With MACE-MPA-0 (machine-learned potential), we obtain for Cd3V (Pm-3m, cubic) (remark: without LO-TO splitting) a highest phonon wavenumber at q = 0 (without LO–TO splitting) of 142 cm-1. With PET-OMat-S (machine-learned potential), we obtain for In2NaAgS4 (I-42m, tetragonal) an E_f of -0.6 eV atom⁻¹. Calculations on alpha-Bi2SeO5 (Aem2, orthorhombic) (+4.5% biaxial strain in (010), no Poisson relaxation) with HSE06+D3(BJ) yield a calculated min. direct gap of 4.305 eV. Calculations on CsKCa2Sb2 (P4mm) with GGA-PBEsol yield a volume of 40 Å³/atom. Calculations on Li2FeGeSe4 (Pmn21) with GGA-PBEsol yield a maximum local spin moment of 3.194 μ_B. With GGA-PBEsol, we obtain for Hf8Si (I4/mmm, tetragonal) a calculated bandgap energy of 0.0 eV. With Stillinger-Weber (force field), we obtain for Cd6S2Se3Te (Pm) (remark: without LO-TO splitting) a highest phonon wavenumber at q = 0 (without LO–TO splitting) of 360 cm-1. Calculations on Hg3SnCd2Te6 (Cm, monoclinic) (under 2 GPa) with r²SCAN yield a volume of 28 Å³/atom. With GGA-PBEsol, we obtain for MnCu3Te4 (P-42m) (on the lattice of MnFe3Te4) a ⟨d_NN⟩ of 2.522 Å and a mean first-shell distance ⟨R⟩ for the Cu site of 2.552 Å. Calculations on Ir2PtCoGe2Si6 (Pm, monoclinic) (-3% biaxial strain in (001), no Poisson relaxation) with r²SCAN yield a ⟨d_NN⟩ of 2.331 Å, a minimum first-shell coordination distance d_min of Ge of 2.329 Å and a maximum first-shell Ge–neighbour separation r_max of 3.045 Å. With SOGGA, we obtain for Al8Ni2Rh4PtIr (Imm2, orthorhombic) an electronic DOS in a window of about ±0.4 eV centered on the Fermi energy of 0.453 states/eV per atom. Calculations on Ru5CrSi4 (P4/mmm, tetragonal) with GGA-PBEsol (remark: not the ground state) yield an E_f of -0.6 eV atom⁻¹. Calculations on PbSn3Pd2Ca2 (Cm, monoclinic) with PET-OMat-S (machine-learned potential) yield a lowest zone-centre optic mode frequency (negative when imaginary) of 47.01 cm-1. With GGA-PBEsol, we obtain for Hf5Zn4Al (P4/mmm) a lowest zone-centre optic mode frequency (negative when imaginary) of 50.93 cm-1. With r²SCAN, we obtain for ordered K0.5Rb2.5CuBr2 (C2/m, monoclinic) a volume of 41 Å³/atom. With HSE06+D3(BJ), we obtain for Hf2NbS3Te3 (P3m1) (-3% biaxial strain in the (0001) plane, other dimensions held) a calculated bandgap energy of 0.0 eV. With MACE-MPA-0 (machine-learned potential), we obtain for Sn5Ge10C (P3m1, trigonal) an E_f of 0.3 eV atom⁻¹. With LDA, we obtain for ordered CsRbCuP0.5As0.5 (Pm, monoclinic) (remark: doubtful: it includes the strain energy of another functional's geometry) an E_f of -0.4 eV atom⁻¹. With PET-OMat-S (machine-learned potential), we obtain for AlPd6Te (P4/mmm) (remark: without LO-TO splitting) a highest phonon wavenumber at q = 0 (without LO–TO splitting) of 223 cm-1. Calculations on ordered In0.5Ga0.5BP2 (P1, triclinic) with r²SCAN yield a volume of 17 Å³/atom. With r²SCAN, we obtain for ordered W0.75Mo0.25Ge0.5Si1.5 (Pm, monoclinic) an a of 4.563 Å, a lattice parameter b of 4.584 Å, a unit-cell edge length c of 7.932 Å, a ρ_calc of 9.620 g cm⁻³, a ⟨d_NN⟩ of 2.591 Å and a β (conventional cell) of 90.23 degrees. Experiment gives Fe (bcc, Im-3m) a saturation moment per atom of 2.2 μB (0 K). With r²SCAN, we obtain for α-iron (↑↑↓) a net magnetization of 0.8 μB per atom. Calculations on silicon diselenide (I-42d, tetragonal) with r2SCAN+D3(BJ) yield a C33 of 47.08 GPa, a C44 of 34.18 GPa, a Poisson's ratio (Hill) of 0.230, a polycrystalline longitudinal sound velocity of 3.606 km/s, a polycrystalline shear wave velocity of 2.136 km/s and an elastic Debye temperature θ_D of 239.6 K. Calculations on NbMoCr3C2 (Cm) (-1% uniaxial strain along [001]) with HSE06 yield a calculated bandgap energy of 0.0 eV. Calculations on rhenium oxytetrafluoride (C2/c, monoclinic) with r2SCAN+rVV10 yield a net magnetization of 0.2 μB per atom. With r2SCAN+D3(BJ), we obtain for MoVS2Se2 (R3m, rhombohedral) (-2.4% (0001) biaxial strain) a net magnetization of 0.2 μB per atom. Calculations on CdO (Fm-3m) with WC yield an electronic DOS in a window of about ±0.2 eV centered on the Fermi energy of 0.236 states/eV per atom and an average Fermi velocity of 2.339 10⁵ m/s. With HSE06, we obtain for NaKFrSb (P-3m1, trigonal) (in the FrRbNaSb lattice) a calculated bandgap energy of 0.6 eV. With PET-MAD-S 1.6+D3(BJ) (machine-learned potential), we obtain for ordered HfPtS1.5Se2.5 (P3m1, trigonal) a shear modulus (VRH average) of 26.72 GPa, a modulus of elasticity (Hill average) of 65.54 GPa, a C11 of 128.8 GPa, a C12 of 31.37 GPa, a C13 of 14.70 GPa and a C33 of 40.54 GPa. With SCAN+rVV10, we obtain for C9H7P3 (P-1, triclinic) (+2% biaxial strain in (001), no Poisson relaxation) a calculated min. direct gap of 1.485 eV. Calculations on GaAl2PAs2 (Imm2, orthorhombic) (+4.5% [100]/[001] shear strain) with GGA-PBEsol yield a ⟨d_NN⟩ of 2.387 Å, a minimum first-shell coordination distance d_min of Al of 2.369 Å and a maximum first-shell Al–neighbour separation r_max of 2.468 Å. With r²SCAN, we obtain for HfTiNi2Ge4 (P4mm) a compression modulus of 133 GPa.